Crystal  Symmetry  Case  Theory  Result
ST12 Ge  -  under uniaxial strain of -1.2% in the [110] direction  DFT-PBE  strain energy 0.934 meV/atom; uniaxial stress σ (positive in tension) -1.146 GPa
AlGaNP  Pm  +0.75% shear strain between [001] and [100]  DFT-r2SCAN  strain energy 0.158 meV/atom; shearing stress (τ) 0.435 GPa
Ba3HfZr2O9  Cmmm  +0.5% (001) biaxial strain  DFT-PBE  strain energy 0.660 meV/atom; mean biaxial stress (tension positive) 1.624 GPa
TiF2Br2  Cmmm  +1% (010) biaxial strain  DFT (LDA)  strain energy 2.546 meV/atom; mean biaxial stress (tension positive) 1.700 GPa
Ag2In  Pmm2  +2.4% biaxial strain in the (100) plane, other dimensions held  PET-OMAD-S (machine-learned potential)  strain energy 10.07 meV/atom; mean biaxial stress (tension positive) 3.292 GPa
Mo2CoNiP2  P-62m  -0.5% biaxial strain in the (0001) plane  MACE-MPA-0 (machine-learned potential)  strain energy 0.624 meV/atom; mean biaxial stress (tension positive) -1.693 GPa
BAs  P63/mmc  under uniaxial strain of +4.5% in the [11-20] direction  vdW-DF  strain energy 31.30 meV/atom; uniaxial stress σ (positive in tension) 10.49 GPa
Pb2Se2VO8Cl  P21  applied [010]–[100] shear of +2.25%  DFT-PBEsol  strain energy 0.756 meV/atom; shearing stress (τ) 0.690 GPa
Pb2SnS2Se  Imm2  -3% biaxial strain in the (001) plane  DFT-PBEsol  strain energy 17.19 meV/atom; mean biaxial stress (tension positive) -3.657 GPa
Sr2ZrTiO6  Fm-3m  +1% (111) biaxial strain  PET-OMat-S+D3(BJ) (machine-learned potential)  strain energy 2.490 meV/atom; mean biaxial stress (tension positive) 3.003 GPa
GeC  P3m1  (0001) biaxial strain, ε∥ = -4.5%, ε⊥ = 0  DFT-PBEsol  strain energy 84.50 meV/atom; mean biaxial stress (tension positive) -27.96 GPa
KNaSbNbO6  F-43m  +1.5% (110) biaxial strain  DFT-PBE  strain energy 5.556 meV/atom; mean biaxial stress (tension positive) 4.774 GPa